DFT results

CoMoZr<sub>4</sub> (I422); PET-OMat-S (machine-learned potential); C44: 2.75 GPa; Poisson's ratio (Voigt–Reuss–Hill average): 0.466
SnWS<sub>4</sub> (Pmmn); PBEsol; DOS within ~0.4 eV of E<sub>F</sub>: 0.386 states/eV per atom
Mn<sub>4</sub>SrBaO<sub>8</sub> (P-31m); PET-OMat-S (machine-learned potential); C11: 96.32 GPa; C12: 96.89 GPa; C13: 48.52 GPa; C33: 98.64 GPa; C44: 18.10 GPa
Al<sub>2</sub>Cu<sub>2</sub>PtRu (Fmm2), cell parameters taken from RuCoCu<sub>2</sub>Al<sub>2</sub>; HSE06; DOS within ~0.2 eV of E<sub>F</sub>: 0.546 states/eV per atom